Computed values

AuAlS2 [P2/c]; HSE06 hybrid DFT; formation energy from the elements: -0.79 eV per atom
Zr2Ti2GeSi [P4mm]; HISS; bulk elastic modulus: 144 GPa
CuGe2As3 [Cc]; vdW-DF3-opt2 (remark: doubtful: it includes the strain energy of another functional's geometry); formation energy from the elements: 0.00 eV per atom
Ta2HfAsP2 [Amm2]; GGA-PBEsol; electron-phonon resistivity at 300 K: 53.7 uOhm cm